Computed values

crystal & space group & method & density of states within about 0.2 eV of the Fermi energy [states/eV per atom] & G$_{Hill}$ [GPa] & aggregate Young's modulus Y (VRH) [GPa] & C$_{11}$ [GPa] & C$_{12}$ [GPa] & C$_{13}$ [GPa] \\
\hline
SnAg$_{2}$BeTe$_{4}$ & I-42m, No. 121 & DFT (PBEsol) & 0.207 & 15.88 & 42.98 & 60.32 & 41.99 & 42.18 \\